Computed values

the fragmentation of gaseous SiCl2Br2⁺ to SiClBr2⁺ and a neutral Cl atom was studied in ωB97M-V//ωB97X-D3(BJ) (remark: not checked against measurements), where its dissociation energy D_0 equals 1.77 eV. Within rev-vdW-DF2, Rh(CH2CHCHCH) on the (111) surface of rhodium is found to have an adsorbate net charge from Bader charge analysis of -0.16 e, a Δφ on adsorption at 1.01 nm² per adsorbate of -0.89 eV and a highest unscaled harmonic adsorbate frequency ω_max of 3034 cm⁻¹. Carbon incorporated on the tantalum sublattice (C_Ta) in tantalum(V) nitride (#63) (site 8f (6 × N, mean bond length 2.09 Å)) was studied in DD-RSH-CAM (remark: this method missed its lab check), where its (3+/-) level relative to the valence band maximum equals 1.07 eV and its (3+/-) level's depth below the conduction band minimum equals 1.23 eV. Zn-Si co-doped wurtzite AlN with 16.7% Zn and 16.7% Si on the cation sites ((0001) film, -1% biaxial strain, one Al32Zn8Si8N48 SQS) was studied in r²SCAN+rVV10 (remark: not checked against measurements), where its longitudinal wave velocity along the c axis at constant electric displacement equals 10.53 km s⁻¹. wurtzite ZnO:In with 4.17% cation-site substitution and 2.08% of cation sites vacant for charge compensation (zero pressure, one Zn45In2O48 SQS) was studied in r²SCAN+rVV10, where its mass density ρ equals 5.777 g/cm³, its effective frequency of polar phonons polarized perpendicular to c equals 396 cm⁻¹ and its effective polar phonon frequency (∥ c) equals 337 cm⁻¹. a freestanding Hf0.5Zr0.5O2 membrane with (110) faces and 5 cation layers, derived from the monoclinic P21/c polymorph (bare, with alternating planes of hafnium and zirconium) was studied in r²SCAN+rVV10 (remark: not checked against measurements), where its avg. cation Bader charge, cation layer no. 1 from higher-vacuum-level surface equals 2.57 e, its avg. cation Bader charge, cation layer no. 2 from higher-vacuum-level surface equals 2.65 e, its avg. cation Bader charge, cation layer no. 3 from higher-vacuum-level surface equals 2.66 e, its avg. cation Bader charge, cation layer no. 4 from higher-vacuum-level surface equals 2.64 e and its avg. cation Bader charge, cation layer no. 5 from higher-vacuum-level surface equals 2.59 e. oxygen vacancy in low-density amorphous InGaZnO4 (5.53 g/cm³) (electron chemical potential at the CBM, ½O2 as the reservoir) was studied in HSE06 (relaxed in HSE06) (remark: a learned potential made the glass; not checked against measurements; some of its traps are shallow in r2SCAN, and may ionise in a larger cell), where its σ(E_f) over sites, q = 0 equals 0.45 eV. Within HSE06 ΔSCF on r²SCAN geometries, an O atom (neighbours Ga at 1.93 Å (which has 4 O), Zn at 1.96 Å (3 O), Zn at 1.97 Å (4 O), In at 2.25 Å (6 O); 2.26 Å from the defect) at an O vacancy (charge 0; the missing O was bonded to 2 In, 1 Ga and 1 Zn; nearest metals Zn at 1.8 Å, In at 1.8 Å, Ga at 2.3 Å, In at 2.6 Å and Zn at 3.3 Å) in amorphous In-Ga-Zn-O (In:Ga:Zn = 1:3:6) (remark: not checked against measurements; a learned potential made the glass; it may ionize in a larger cell) is found to have an O 1s core-level shift (CLS) from the mean O binding energy in the pristine film of -0.17 eV.